rhombohedral TiAl(0001) surface [R-3m], 9.1 Å thin film by DFT-PBEsol => DOS within ~0.2 eV of EF 0.499 states/eV per atom
tetragonal CaYPt2(110) surface [P4/mmm], 12.2 Å thin film by DFT-HSE06 (remark: doubtful) => DOS within ~0.2 eV of EF 0.473 states/eV per atom
tetragonal HfPt2Au [P4/mmm] by DFT-r2SCAN => DOS within ~0.2 eV of EF 0.254 states/eV per atom, avg. Fermi velocity vF 7.814 10⁵ m/s
orthorhombic TiV2C(010) surface [Cmcm], 13.0 Å thin film by DFT-PBEsol => DOS within ~0.2 eV of EF 0.859 states/eV per atom
tetragonal Sr2Pd(101) surface [I4/mcm], 7.6 Å thin film by DFT-PBEsol (remark: doubtful: the cell's symmetry or starting geometry may have kept it from a lower structure) => DOS within ~0.2 eV of EF 0.701 states/eV per atom
tetragonal GdTe2(100) surface [P4/nmm], 11.0 Å thin film by DFT-PBEsol (remark: doubtful) => DOS within ~0.2 eV of EF 0.392 states/eV per atom, spin polarization ratio near the Fermi energy 11.13 %
hexagonal Sr2NiCu(10-10) surface [P63/mmc], 7.2 Å thin film by HSEsol (remark: doubtful) => DOS within ~0.2 eV of EF 0.715 states/eV per atom
Ti4SiC2Sb [P-6m2] by DFT-r2SCAN => DOS within ~0.2 eV of EF 0.493 states/eV per atom
La4N2O, (11-20)-oriented film, ~9 Å thick, indexed on the ordered crystal's axes by DFT-r2SCAN => DOS within ~0.2 eV of EF 0.543 states/eV per atom
orthorhombic TiNi2Cu(001) surface [Pmmn], 13.1 Å thin film by DFT-r2SCAN => DOS within ~0.2 eV of EF 0.589 states/eV per atom
cubic La2RuPd [Fm-3m] by r2SCAN-L => DOS within ~0.2 eV of EF 0.598 states/eV per atom, avg. Fermi velocity vF 3.634 10⁵ m/s
monoclinic Co6Cu(001) surface [C2/m], 22.0 Å thin film by DFT-HSE06 => DOS within ~0.2 eV of EF 0.258 states/eV per atom, spin polarization ratio near the Fermi energy -20.94 %, maximum atom-resolved spin moment 2.178 μB